Computed values

Crystal & System & Method & Remark & Ground-state In partial charge from intrinsic atomic orbitals [e] \\
\hline
amorphous In$_{2}$O$_{3}$ with an amorphous HfO$_{2}$ overlayer & In atom (bonded to 5 O at 2.08 to 2.21 Å and 1 N at 2.27 Å; bonded to the added N; 3.4 Å into the amorphous In2O3 from the interface) at an O vacancy with added N (charge +5; 1.6 Å into the amorphous In2O3 from the interface) in a stack & HSE & one small model of the interface; includes a wider rearrangement of the stack; atoms move off their sites & 1.22 \\
amorphous In$_{3}$GaZn$_{2}$O$_{8}$ with an amorphous HfO$_{2}$ overlayer & In atom (bonded to 6 O at 2.03 to 2.36 Å; bonded to the added O; 0.9 Å into the amorphous In3GaZn2O8 from the interface) at interstitial O (charge -2; 0.7 Å into the amorphous HfO2 from the interface) in a stack & HSE & one small model of the interface; includes a wider rearrangement of the stack & 1.16 \\